Formula; Space group; System; Method; Work function [eV]
Mg2RhNiSb2 (010); Ibam; d_slab = 18.6 Å; r²SCAN; 3.84
SrMgAuAg (11-20); R3m; d_slab = 9.4 Å; r²SCAN; 3.44
Hf2IrSi2; -; film, in (100) orientation,, ca. 8 Å thick, in the ordered crystal's own setting, outermost Ir sites occupied by Ni; HSE; 4.00
Ta2MoN3 (10-11); P-62m; d_slab = 9.7 Å; HSE; 4.03
NbRhNi2 (100); Pmmn; d_slab = 8.5 Å; r²SCAN; 4.99
MoCoP (100); Pnma; d_slab = 11.5 Å; GGA-PBEsol; 4.97
NbV4W5 (110); P4/mmm; d_slab = 6.5 Å; LDA; 4.64
BaZn2Al (11-20); R-3m; d_slab = 6.6 Å; GAM; 3.17